DFT results

amorphous In-Ga-Zn oxide (In:Ga:Zn = 3:1:1), O atom (of a hydroxyl; neighbours In at 2.13 Å (which has 6 O), In at 2.18 Å (6 O), In at 2.25 Å (6 O); H at 0.975 Å; 0.98 Å from the defect) at interstitial H (charge +1; as a hydroxyl; nearest metals In at 2.4 Å, In at 2.5 Å, In at 2.6 Å, Ga at 3.1 Å and In at 3.1 Å), 1 eV broadening, energy scale calibrated to ZnO's measured peak by r²SCAN with half a core hole (remark: such values missed their lab check; a learned potential made the glass) => O K-edge XANES onset energy at σ = 0.25 Mb 534.10 eV, center of mass of the O K-edge XAS spectrum between 528 and 548 eV 540.15 eV, O K-edge XAS peak position (1st of 2 peaks) 536.6 eV, absorption peak position E_peak at the O K edge (peak 2 of 2) 540.0 eV
amorphous-phase InGaZnO4, O atom (neighbours Ga at 1.83 Å (which has 4 O), Zn at 1.95 Å (5 O), Zn at 1.98 Å (4 O)), defect-free, quenched sample 8, rearranged to a lower form, 1 eV broadening, energy scale calibrated to ZnO's measured peak by r²SCAN with a full core hole (remark: such values missed their lab check; a learned potential made the glass) => O K-edge XANES onset energy at σ = 0.25 Mb 532.10 eV, center of mass of the O K-edge XAS spectrum between 528 and 548 eV 538.62 eV, O K-edge XAS peak position (1st of 4 peaks) 535.5 eV, absorption peak position E_peak at the O K edge (peak 2 of 4) 540.2 eV, energy of the 3rd of 4 peaks in the O K-edge XAS spectrum 543.5 eV, O K-edge NEXAFS peak position (4th of 4) 547.0 eV
amorphous In-Zn-O with In:Zn = 1:1, O atom (neighbours Zn at 1.95 Å (which has 5 O), Zn at 1.98 Å (4 O), Zn at 2.07 Å (5 O), In at 2.24 Å (6 O)), defect-free, quenched sample 2, 1 eV broadening, energy scale calibrated to ZnO's measured peak by LAK with a full core hole on r²SCAN geometries (remark: such values missed their lab check; a learned potential made the glass) => O K-edge XANES onset energy at σ = 0.25 Mb 531.88 eV, center of mass of the O K-edge XAS spectrum between 528 and 548 eV 538.26 eV, O K-edge XAS peak position (1st of 2 peaks) 534.4 eV, absorption peak position E_peak at the O K edge (peak 2 of 2) 536.9 eV
a-InGaZnO (In:Ga:Zn = 1:1:4), O atom (neighbours Ga at 1.85 Å (which has 4 O), Ga at 1.88 Å (3 O), Zn at 2.01 Å (5 O); 2.78 Å from the defect) at an O vacancy (charge 0; the missing O was bonded to 1 In, 1 Ga and 1 Zn; nearest metals Ga at 1.4 Å, In at 1.8 Å, Zn at 2.5 Å, In at 3.5 Å and In at 3.5 Å), 1 eV broadening, energy scale calibrated to ZnO's measured peak by r²SCAN with a full core hole (remark: such values missed their lab check; a learned potential made the glass) => O K-edge XANES onset energy at σ = 0.25 Mb 531.94 eV, center of mass of the O K-edge XAS spectrum between 528 and 548 eV 538.71 eV, O K-edge XAS peak position (1st of 3 peaks) 535.4 eV, absorption peak position E_peak at the O K edge (peak 2 of 3) 537.1 eV, energy of the 3rd of 3 peaks in the O K-edge XAS spectrum 545.6 eV
amorphous In-Ga-O with In:Ga = 1:1, O atom (neighbours In at 2.02 Å (which has 4 O), In at 2.06 Å (5 O), In at 2.16 Å (6 O)), defect-free, quenched sample 1, 1 eV broadening, energy scale calibrated to ZnO's measured peak by LAK with a full core hole on r²SCAN geometries (remark: such values missed their lab check; a learned potential made the glass) => O K-edge XANES onset energy at σ = 0.25 Mb 531.25 eV, center of mass of the O K-edge XAS spectrum between 528 and 548 eV 538.01 eV, O K-edge XAS peak position (1st of 3 peaks) 533.7 eV, absorption peak position E_peak at the O K edge (peak 2 of 3) 536.1 eV, energy of the 3rd of 3 peaks in the O K-edge XAS spectrum 541.1 eV
amorphous In-Ga-Zn oxide (In:Ga:Zn = 2:1:2), O atom (neighbours Ga at 1.90 Å (which has 4 O), Zn at 1.97 Å (4 O), Zn at 2.00 Å (4 O), Zn at 2.13 Å (5 O)), defect-free, quenched sample 3, 1 eV broadening, energy scale calibrated to ZnO's measured peak by r²SCAN with half a core hole (remark: such values missed their lab check; a learned potential made the glass) => O K-edge XANES onset energy at σ = 0.25 Mb 532.52 eV, center of mass of the O K-edge XAS spectrum between 528 and 548 eV 538.87 eV, O K-edge XAS peak position (1st of 2 peaks) 535.4 eV, absorption peak position E_peak at the O K edge (peak 2 of 2) 537.9 eV
a-InGaZnO (In:Ga:Zn = 1:3:2), O atom (neighbours Zn at 1.89 Å (which has 4 O), Zn at 1.92 Å (4 O), Zn at 2.03 Å (4 O), Ga at 2.07 Å (5 O)), defect-free, quenched sample 4, 1 eV broadening, energy scale calibrated to ZnO's measured peak by LAK with a full core hole on r²SCAN geometries (remark: such values missed their lab check; a learned potential made the glass) => O K-edge XANES onset energy at σ = 0.25 Mb 532.33 eV, center of mass of the O K-edge XAS spectrum between 528 and 548 eV 539.05 eV, O K-edge XAS peak position (1st of 3 peaks) 534.2 eV, absorption peak position E_peak at the O K edge (peak 2 of 3) 539.5 eV, energy of the 3rd of 3 peaks in the O K-edge XAS spectrum 541.0 eV
a-InGaZnO (In:Ga:Zn = 1:2:1), O atom (of a hydroxyl; neighbours Ga at 1.87 Å (which has 4 O), In at 2.13 Å (5 O); H at 1.001 Å; 1.0 Å from the defect) at interstitial H (charge +1; as a hydroxyl; nearest metals In at 2.5 Å, Ga at 2.5 Å, In at 2.6 Å, Ga at 3.0 Å and Ga at 3.0 Å), 1 eV broadening, energy scale calibrated to ZnO's measured peak by LAK with a full core hole on r²SCAN geometries (remark: such values missed their lab check; a learned potential made the glass; includes a lasting rearrangement of the glass) => O K-edge XANES onset energy at σ = 0.25 Mb 533.66 eV, center of mass of the O K-edge XAS spectrum between 528 and 548 eV 539.54 eV, O K-edge XAS peak position (1st of 2 peaks) 534.9 eV, absorption peak position E_peak at the O K edge (peak 2 of 2) 538.3 eV
amorphous-phase Ga2O3, O atom (neighbours Ga at 1.84 Å (which has 5 O), Ga at 1.86 Å (4 O), Ga at 1.97 Å (6 O)), defect-free, quenched sample 3, 1 eV broadening, energy scale calibrated to ZnO's measured peak by r²SCAN with half a core hole (remark: such values missed their lab check; a learned potential made the glass) => O K-edge XANES onset energy at σ = 0.25 Mb 532.73 eV, center of mass of the O K-edge XAS spectrum between 528 and 548 eV 539.50 eV, O K-edge XAS peak position (1st of 2 peaks) 535.2 eV, absorption peak position E_peak at the O K edge (peak 2 of 2) 540.4 eV
a-InGaZnO (In:Ga:Zn = 4:2:3), O atom (neighbours Ga at 1.81 Å (which has 4 O), Zn at 1.92 Å (4 O), In at 2.23 Å (5 O); 3.45 Å from the defect) at an O vacancy (charge 0; the missing O was bonded to 2 In and 2 Zn; nearest metals In at 1.7 Å, In at 2.2 Å, Zn at 2.2 Å, Zn at 2.6 Å and In at 3.4 Å), 1 eV broadening, energy scale calibrated to ZnO's measured peak by r²SCAN with half a core hole (remark: such values missed their lab check; a learned potential made the glass) => O K-edge XANES onset energy at σ = 0.25 Mb 531.48 eV, center of mass of the O K-edge XAS spectrum between 528 and 548 eV 538.76 eV, O K-edge XAS peak position (1st of 3 peaks) 536.1 eV, absorption peak position E_peak at the O K edge (peak 2 of 3) 542.8 eV, energy of the 3rd of 3 peaks in the O K-edge XAS spectrum 545.7 eV
amorphous In-Ga-Zn oxide (In:Ga:Zn = 1:1:2), O atom (neighbours Ga at 1.89 Å (which has 3 O), Zn at 1.98 Å (4 O), Zn at 2.07 Å (4 O), In at 2.27 Å (6 O); 2.43 Å from the defect) at an O vacancy (charge 0; the missing O was bonded to 2 Ga and 1 Zn; nearest metals Ga at 1.4 Å, Ga at 1.4 Å, Zn at 2.1 Å, In at 3.1 Å and Zn at 3.2 Å), 1 eV broadening, energy scale calibrated to ZnO's measured peak by r²SCAN with a full core hole (remark: such values missed their lab check; a learned potential made the glass) => O K-edge XANES onset energy at σ = 0.25 Mb 532.14 eV, center of mass of the O K-edge XAS spectrum between 528 and 548 eV 538.57 eV, O K-edge XAS peak position (1st of 2 peaks) 533.6 eV, absorption peak position E_peak at the O K edge (peak 2 of 2) 544.7 eV
amorphous In-Zn-O with In:Zn = 1:3, O atom (of a hydroxyl; neighbours Zn at 1.98 Å (which has 4 O), In at 2.28 Å (5 O); H at 0.987 Å; 0.99 Å from the defect) at interstitial H (charge +1; as a hydroxyl; nearest metals Zn at 2.3 Å, In at 2.7 Å, Zn at 2.7 Å, Zn at 2.8 Å and In at 2.8 Å), 1 eV broadening, energy scale calibrated to ZnO's measured peak by r²SCAN with a full core hole (remark: such values missed their lab check; a learned potential made the glass) => O K-edge XANES onset energy at σ = 0.25 Mb 532.90 eV, center of mass of the O K-edge XAS spectrum between 528 and 548 eV 539.16 eV, O K-edge XAS peak position (1st of 2 peaks) 534.4 eV, absorption peak position E_peak at the O K edge (peak 2 of 2) 537.9 eV
a-InGaZnO (In:Ga:Zn = 5:1:6), O atom (neighbours Zn at 1.94 Å (which has 5 O), In at 2.04 Å (6 O), In at 2.18 Å (4 O); 3.98 Å from the defect) at an O vacancy (charge 0; the missing O was bonded to 2 In, 1 Ga and 1 Zn; nearest metals Ga at 1.6 Å, In at 1.8 Å, Zn at 2.3 Å, In at 2.7 Å and In at 3.5 Å), 1 eV broadening, energy scale calibrated to ZnO's measured peak by r²SCAN with half a core hole (remark: such values missed their lab check; a learned potential made the glass) => O K-edge XANES onset energy at σ = 0.25 Mb 530.82 eV, center of mass of the O K-edge XAS spectrum between 528 and 548 eV 538.49 eV, O K-edge XAS peak position (1st of 4 peaks) 534.3 eV, absorption peak position E_peak at the O K edge (peak 2 of 4) 536.5 eV, energy of the 3rd of 4 peaks in the O K-edge XAS spectrum 540.8 eV, O K-edge NEXAFS peak position (4th of 4) 543.8 eV
amorphous In-Ga-Zn oxide (In:Ga:Zn = 4:1:1), O atom (of a hydroxyl; neighbours Zn at 2.05 Å (which has 4 O), In at 2.16 Å (6 O), In at 2.16 Å (6 O); H at 1.015 Å; 1.01 Å from the defect) at interstitial H (charge +1; as a hydroxyl; nearest metals Zn at 2.2 Å, Zn at 2.3 Å, In at 2.7 Å, In at 2.7 Å and In at 2.8 Å), 1 eV broadening, energy scale calibrated to ZnO's measured peak by r²SCAN with a full core hole (remark: such values missed their lab check; a learned potential made the glass; includes a lasting rearrangement of the glass) => O K-edge XANES onset energy at σ = 0.25 Mb 533.28 eV, center of mass of the O K-edge XAS spectrum between 528 and 548 eV 539.76 eV, O K-edge XAS peak position (1st of 2 peaks) 537.9 eV, absorption peak position E_peak at the O K edge (peak 2 of 2) 540.3 eV
a-InGaZnO (In:Ga:Zn = 3:1:2), O atom (of a hydroxyl; neighbours Zn at 2.01 Å (which has 5 O), Zn at 2.04 Å (4 O), Zn at 2.08 Å (5 O); H at 1.007 Å; 1.01 Å from the defect) at interstitial H (charge +1; as a hydroxyl; nearest metals Zn at 2.3 Å, Zn at 2.3 Å, Zn at 2.5 Å, In at 2.6 Å and In at 2.7 Å), 1 eV broadening, energy scale calibrated to ZnO's measured peak by r²SCAN with half a core hole (remark: such values missed their lab check; a learned potential made the glass) => O K-edge XANES onset energy at σ = 0.25 Mb 533.83 eV, center of mass of the O K-edge XAS spectrum between 528 and 548 eV 540.43 eV, photon energy hν of the single maximum in the O K-edge photoabsorption cross-section 541.3 eV
a-InGaZnO (In:Ga:Zn = 10:1:1), O atom (neighbours In at 2.08 Å (which has 5 O), In at 2.14 Å (6 O), In at 2.25 Å (6 O)), defect-free, quenched sample 4, 1 eV broadening, energy scale calibrated to ZnO's measured peak by r²SCAN with half a core hole (remark: such values missed their lab check; a learned potential made the glass) => O K-edge XANES onset energy at σ = 0.25 Mb 530.42 eV, center of mass of the O K-edge XAS spectrum between 528 and 548 eV 538.29 eV, O K-edge XAS peak position (1st of 3 peaks) 532.8 eV, absorption peak position E_peak at the O K edge (peak 2 of 3) 538.4 eV, energy of the 3rd of 3 peaks in the O K-edge XAS spectrum 540.8 eV
a-InGaZnO (In:Ga:Zn = 1:3:6), O atom (of a hydroxyl; neighbours Zn at 2.00 Å (which has 4 O), Zn at 2.12 Å (5 O), Zn at 2.19 Å (5 O); H at 0.990 Å; 0.99 Å from the defect) at interstitial H (charge +1; as a hydroxyl; nearest metals Zn at 2.4 Å, Zn at 2.5 Å, Zn at 2.6 Å, Zn at 2.8 Å and Zn at 2.9 Å), 1 eV broadening, energy scale calibrated to ZnO's measured peak by r²SCAN with half a core hole (remark: such values missed their lab check; a learned potential made the glass; includes a lasting rearrangement of the glass) => O K-edge XANES onset energy at σ = 0.25 Mb 533.61 eV, center of mass of the O K-edge XAS spectrum between 528 and 548 eV 539.93 eV, O K-edge XAS peak position (1st of 2 peaks) 535.4 eV, absorption peak position E_peak at the O K edge (peak 2 of 2) 538.9 eV
amorphous-phase In2O3, O atom (neighbours In at 2.07 Å (which has 5 O), In at 2.17 Å (6 O), In at 2.24 Å (6 O); 2.66 Å from the defect) at an O vacancy (charge +2; the missing O was bonded to 4 In; nearest metals In at 2.1 Å, In at 2.2 Å, In at 2.3 Å, In at 2.7 Å and In at 3.5 Å), 1 eV broadening, energy scale calibrated to ZnO's measured peak by r²SCAN with a full core hole (remark: such values missed their lab check; a learned potential made the glass; the structure isn't a minimum in HSE06; includes a lasting rearrangement of the glass) => O K-edge XANES onset energy at σ = 0.25 Mb 530.71 eV, center of mass of the O K-edge XAS spectrum between 528 and 548 eV 538.15 eV, O K-edge XAS peak position (1st of 4 peaks) 533.2 eV, absorption peak position E_peak at the O K edge (peak 2 of 4) 535.7 eV, energy of the 3rd of 4 peaks in the O K-edge XAS spectrum 538.5 eV, O K-edge NEXAFS peak position (4th of 4) 540.9 eV